DFT results

Crystal  System  Theory  Remark  dNN of Ag [angstrom]
an extra Ag atom in silicon-rich hydrogenated amorphous silicon nitride (SiN:H) with 13% H  charge +2, mean over cells' lowest sites  r2SCAN  this method missed its lab check; the glass is a bond-switching model; charge or spin leaves the guest in some cells  1.96
Ag atom inserted into amorphous LaAlO3  charge state q = +1, lowest-energy site per supercell, averaged over supercells  r2SCAN  this method missed its lab check; a learned potential made the glass  2.24